Simulation summary

Compound  Case  Method  Remark  Lower limit of log10 of the uptake-rate ratio Ru(0001)/SiOCH at 150 °C  Lower limit of log10 of the uptake-rate ratio Ru(0001)/SiOCH at 250 °C  Lower limit of log10 of the uptake-rate ratio Ru(0001)/SiOCH at 350 °C  Upper bound of log_10(r_Ru(0001)/r_SiOCH), r = uptake rate, at 150 °C  Upper bound of log_10(r_Ru(0001)/r_SiOCH), r = uptake rate, at 250 °C  Upper bound of log_10(r_Ru(0001)/r_SiOCH), r = uptake rate, at 350 °C
bare Ru(0001) versus methylated amorphous SiO2 (a model of SiOCH), with 2.8 Si-CH3 and 1.4 OH per nm²  initial uptake of (1,3-cyclohexadiene)(p-cymene)ruthenium after the inhibitor acetylacetone (enol) (100 Pa; a layer with a one-molecule gap in each cell wherever it stays), precursor at 10 Pa  transition-state theory on r2SCAN+rVV10 (no better than guessing on published processes)  this method missed its lab check on sticking probabilities; first steps on ideal surfaces, not a film's selectivity; one patch of a glass that a learned potential made; the limits are for a further step that takes 1 s or no time; the slab may have a lower form; this approach missed its lab check on selectivity; uptake on Ru(0001) is rough; uptake on SiOCH may be too low  6.7  5.4  4.7  12.0  12.2  12.5